Cu(100) surface carrying 3.9 adsorbed bromine atoms per nm², with no termination before adsorption, surface area of 1.01 nm² per cell by r2SCAN+rVV10 (remark: this method missed its lab check on level shifts) -> work function 4.78 eV, ΔΦ relative to the unmodified surface 0.18 eV
epitaxial Al lattice-matched in-plane to TiN(111), with a full layer of O at the positions of the next N atoms, 1 ML thick by r2SCAN+rVV10 (remark: an idealized termination) -> work function 3.42 eV, d_min between first-ML atoms and substrate O 1.83 Å, Bader atomic charge averaged over the first layer 0.59 e, surface-layer spin moment per atom, magnitude, from Hirshfeld analysis 0.00 μ_B
SiH3 adsorbed on Ni/Si-terminated NiSi(111), in-plane cell area 1.16 nm² by rev-vdW-DF2 -> φ (coverage 10.4 nm⁻²) 4.63 eV, average Bader charge per adsorbate at a coverage of 10.4 nm⁻² -0.01 e
single Li atom on unsupported pristine single-layer graphene at 4% equibiaxial tensile strain, as-landed position, N_sheet = 72 with PBC by r2SCAN+rVV10 -> work function of the atom-bearing side 3.36 eV
pseudomorphic Cu overlayer on fcc Co(110), film thickness of 3 monolayers by r2SCAN+rVV10 -> work function 4.51 eV, d_min between first-ML atoms and substrate Co 2.50 Å, Bader atomic charge averaged over the first layer -0.05 e, surface-layer spin moment per atom, magnitude, from Hirshfeld analysis 0.04 μ_B, ε_d − E_F (top layer) -2.39 eV
pseudomorphic Rh/MgO(100) with a clean substrate surface, film thickness of 2 monolayers by r2SCAN+rVV10 -> work function 4.37 eV, d_min between first-ML atoms and substrate O 2.30 Å, Bader atomic charge averaged over the first layer -0.11 e, surface-layer spin moment per atom, magnitude, from Hirshfeld analysis 1.61 μ_B, ε_d − E_F (top layer) -1.86 eV
one Ga atom on free-standing monolayer 1H-NbS2 with two S vacancies, one in each face and as close as they can be, where it lands, in a periodic sheet of 46 atoms by rev-vdW-DF2 -> work function of the atom-bearing side 5.82 eV
Al(111) surface carrying 4.8 adsorbed oxygen atoms per nm², with no termination before adsorption, surface area of 0.83 nm² per cell by RPBE//r2SCAN+rVV10 (remark: r2SCAN+rVV10 missed its lab check on level shifts) -> work function 4.00 eV, ΔΦ relative to the unmodified surface -0.02 eV